DFT results

With TM, we obtain for PtCo3 in Pm-3m (-2.4% (110) biaxial strain, out-of-plane dimension fixed) a near-Fermi-level density of states (DOS, window half-width ≈ 0.2 eV) of 1.064 states/eV per atom, a Fermi velocity averaged over the Fermi surface of 3.204 10⁵ m/s, a spin polarization near E_F of -64.39 % and a maximum local spin moment of 1.762 μB.